Computed values

| Crystal | Space group | Functional | Result |
|---|---|---|---|
| rhombohedral Li4Bi3SbSe8 | R-3m | r2SCAN+rVV10 | volume 24 Å³/atom |
| rhombohedral NaSc2Te4(0001) surface | R-3m | r2SCAN+rVV10 | WF 6.2 eV |
| InGa2AlO6 | C2/m | DFT (r2SCAN) | volume 11 Å³/atom |
| YNiSb2 | P4/nmm | DFT (r2SCAN) | magnetic moment 0.0 μB per atom |